Simulation summary

Formula & Space group & Theory & Intrinsic Seebeck coefficient along the direction of highest electrical conductivity at 900 K [μV/K] & Seebeck coefficient α without doping (second most conductive axis, T = 900 K) [μV/K] & Thermopower S at 900 K (undoped, direction of third-highest electrical conductivity) [μV/K] \\
\hline
monoclinic Ba$_{6}$Te$_{2}$Se$_{3}$S & C2/m & r2SCAN+SOC & -323 & -490 & -781 \\